formula	symmetry	system	functional	volume [Å³ per atom]
intermetallic TiAuIn2	No. 123	-	SCAN+rVV10	18.5
Sr2TeSeV4O16	C2/m	+0.5% uniaxial strain along [100]	DFT (PBEsol)	15.2